According to GFN1-xTB (tight binding), Al6Ga2P7N in Cm, #8 has a mean atomic volume of 20.5 Å³/atom.